formula & symmetry & system & functional & κ_L along a in a single 100 nm grain [W/(m K)] & intragrain lattice thermal conductivity along b for a grain size of 100 nm [W/(m K)] & lattice contribution to the thermal conductivity along c within one grain of size 100 nm [W/(m K)] \\
\hline
NaSr3BiO6 & R-3c & at 300 K & r²SCAN & 2.5 & 2.5 & 2.9 \\
BaAuF6 & P-1 & at 300 K & r²SCAN & 1.8 & 1.7 & 1.6 \\
ordered AgInSe0.5S1.5 & No. 5 & at 300 kelvin & r2SCAN+rVV10 & 0.53 & 0.42 & 0.48 \\
BaMn2(PO4)2 & No. 148 & at 600 kelvin & r2SCAN+U & 1.5 & 1.5 & 0.90 \\
ordered CdSnSb1.5P0.5 & No. 5 & at 300 kelvin & r2SCAN+rVV10 & 1.9 & 2.2 & 2.1 \\
Sr6N2Te3 & No. 167 & at 300 kelvin & r2SCAN+rVV10 & 1.1 & 1.1 & 1.7 \\
GdBi2O4Cl & No. 123 & at 300 kelvin & r²SCAN & 6.6 & 6.6 & 0.79 \\
ordered W0.75Mo0.25Se0.5S1.5 & No. 156 & at 600 kelvin & r2SCAN+rVV10 & 28 & 28 & 0.21 \\